Formula  Case  Functional  Remark  Result
Zr diffusion along the coincidence interface of Cu(111) with C-terminated 3C-SiC(-1-1-1)  commensurate 13:9 interface supercell, rotated 13.9°, SiC strained -1.4%/-1.4%  RPBE  the same calculation in r2SCAN missed its lab check; an idealized interface  segregation energy, E$_{seg}$, with respect to the most stable bulk site in Cu (negative for attraction) -1.95 eV
P at the Σ11 (332)[1$\bar{1}$0] STGB in fcc Cu  solute coverage 0.83 atoms/nm²  r²SCAN  this method missed its lab check  solute segregation energy from its most stable site in bulk Cu to the most favourable segregation site (negative for exothermic segregation) -0.57 eV
Ti diffusion along the coincidence interface of Cu(111) with bcc Ta(110)  commensurate 14:10 supercell, rotated 10.2°, with Ta strained 3.1%/-2.7%  GGA-PBEsol  the same calculation in r2SCAN missed its lab check; an idealized interface  segregation energy, E$_{seg}$, with respect to the most stable bulk site in Cu (negative for attraction) -0.30 eV
Co diffusion along the coincidence interface of Cu(111) with Al-terminated wurtzite AlN(0001)  commensurate 13:9 interface supercell, rotated 13.9°, AlN strained -2.2%/-2.2%  GGA-PBEsol  the same calculation in r2SCAN missed its lab check; an idealized interface  segregation energy, E$_{seg}$, with respect to the most stable bulk site in Cu (negative for attraction) -0.08 eV
Co diffusion along the coincidence interface of Cu(111) with Ta-terminated trigonal Ta2N(0001)  matched at 13:9 surface cells, rotated by 13.9°, Ta2N strained by -1.2% and -1.2%  GGA-PBEsol  the same calculation in r2SCAN missed its lab check; an idealized interface  segregation energy, E$_{seg}$, with respect to the most stable bulk site in Cu (negative for attraction) -0.43 eV
C diffusion along the coincidence interface of Cu(111) with two sheets of graphene  12:13 surface unit cell match, twist angle 16.1°, graphene strain -1.5% and -1.5%  RPBE+D4  the same calculation in r2SCAN missed its lab check; an idealized interface; its electronic state is unsure; its dispersion energy is unsure  segregation energy, E$_{seg}$, with respect to the most stable bulk site in Cu (negative for attraction) -0.30 eV
Hf diffusion along the coincidence interface of Cu(111) with Ta-terminated WC-type TaN(0001)  commensurate 4:3 interface supercell, rotated 30°, TaN strained -0.6%/-0.6%  GGA-PBEsol  the same calculation in r2SCAN missed its lab check; an idealized interface  segregation energy, E$_{seg}$, with respect to the most stable bulk site in Cu (negative for attraction) -0.10 eV
N diffusion along the Cu(111)/Ti-terminated TiN(111) coincidence interface  commensurate 4:3 interface supercell, rotated 30°, TiN strained -2.4%/-2.4%  GGA-PBEsol  the same calculation in r2SCAN missed its lab check; an idealized interface  segregation energy, E$_{seg}$, with respect to the most stable bulk site in Cu (negative for attraction) -3.01 eV